DFT results

When zinc-site aluminum in ZnMn2Te4 [I41/amd] (1 in 4) is calculated with r2SCAN, the substitutional energy is -0.26 eV.
We ran r2SCAN+rVV10 on phosphorus-site arsenic in H2MnP2O7 [C2/c] (1 in 8) (remark: doubtful: it includes the strain energy of another functional's geometry) and found that its substitutional energy is 3.97 eV.
We ran r2SCAN on bismuth-site antimony in Pd9CuBi2 [P4/mmm] (1 in 4) and found that its substitutional energy is -0.58 eV.
When Sb substituting for Sn in TaFe2Sn [Fm-3m] (1 in 8) is calculated with r2SCAN (remark: not the ground state), the substitutional energy is 0.10 eV.